Ge3Si (P-6m2), +2% uniaxial strain along [0001]
functional: PBEsol
V/N: 22.5 Å^3/atom